Crystal, Space group, Case, Method, Remark, Highest Γ-point phonon frequency [cm-1]
AlB2-type TaB2, P6/mmm, -2% uniaxial strain along [11-20], PET-MAD-S 1.6 (machine-learned potential), without LO-TO splitting, 881
Sc4Se3O4, #38, -, MACE-MPA-0 (machine-learned potential), without LO-TO splitting, 488